Simulation summary

According to DFT (r2SCAN), HfSi2P4 (R3m, no. 160) has a modulus of rigidity of 27 GPa and a Young's modulus E of 65 GPa.